Computed values

[r2SCAN+rVV10] OsO3F2 in P21/c: n-type DOS effective mass = 4.7 m₀, CB effective density of states at 300 K = 2.6e+20 cm⁻³, E_CB2 − E_CB1 = 0.00 eV, hole mass = 9.4 m₀, hole DOS effective mass = 14 m₀, hole effective density of states (Nv) at 300 K = 1.4e+21 cm⁻³
[r²SCAN] tetragonal TiTa₂Mn₃ in #123: Ti-site μ_spin magnitude (incl. SOC) = 0.26 Bohr magnetons, net spin magnetic moment including spin–orbit interaction = 0.52 μB per formula unit
[r2SCAN+U] monoclinic V₂O₃F in #5: V/N = 10 Å³/atom
[r2SCAN shifted to the HSE06 gap] monoclinic Tm₅As₂O₁₀Cl in #12: refractive index n (λ → ∞) = 2.00, electronic contribution to the dielectric constant = 4.00, optical constant n at 589 nm = 2.04, long-wavelength birefringence = 0.083, birefringence at 589 nm = 0.090, V_d = 32
[r²SCAN] cubic ScIrPtZn in #216: plasma frequency ω_p = 3.81 eV, √⟨v_F²⟩ = 5.99 ×10⁵ m/s, electrical resistivity times electron MFP = 23.0 ×10⁻¹⁶ Ω m²
[r2SCAN+rVV10] C22H22CoN8O6S2 in P-1: average atomic basin volume of cobalt from Bader analysis = 9.5 Å³, average atomic basin volume of carbon from Bader analysis = 11.0 Å³, average atomic basin volume of oxygen from Bader analysis = 16.6 Å³, average atomic basin volume of nitrogen from Bader analysis = 14.1 Å³, average atomic basin volume of hydrogen from Bader analysis = 5.4 Å³, average atomic basin volume of sulfur from Bader analysis = 5.0 Å³
[r²SCAN] tetragonal Zr₂AuGa in #123: 450 nm reflectance = 44 %, 550 nm reflectance = 45 %, 633 nm reflectance = 54 %, 650 nm reflectance = 55 %
[r²SCAN] orthorhombic Y₂FeIrAl₄ in #38: NN Fe–Al separation = 2.54 angstrom, NN Ir–Al separation = 2.55 angstrom, NN Y–Fe separation = 2.87 angstrom, NN Y–Ir separation = 2.88 angstrom
[HSE06] monoclinic BaHg₂ZnF₈ in #10: theoretical smallest valence-to-conduction band separation at the same k-point = 3.84 eV, theoretical SOC-corrected band gap = 3.58 eV, theoretical min. direct gap (incl. SOC) = 3.75 eV
[r²SCAN] Sc2RuSi2 in C2/m: modulus of elasticity in shear = 75.8 GPa, Young's modulus = 190 GPa, Poisson ratio (ν) = 0.25, D_calc = 4.79 g/cm³, B = 129 GPa, Ranganathan–Ostoja-Starzewski anisotropy index = 0.17
[r2SCAN+U] Ag5Cr2F12 in C2/m: elastic stiffness C44 = 7.2 GPa, elastic stiffness C55 = 8.9 GPa, elastic stiffness C66 = 15.0 GPa, elastic stiffness C15 = 11.5 GPa, elastic stiffness C25 = 3.4 GPa, elastic stiffness C35 = -3.0 GPa
[r2SCAN+U] orthorhombic CsCuBrF₂ in #63: Cu quadrupolar coupling constant C_Q (absolute value) = 67.0 MHz, max. NQR freq. (Cu) = 33.5 MHz, EFG V_zz (Br) = -21.0 ×10²¹ V/m², EFG asymmetry (Br) = 0.15, Br quadrupolar coupling constant C_Q (absolute value) = 157 MHz, max. NQR freq. (Br) = 78.7 MHz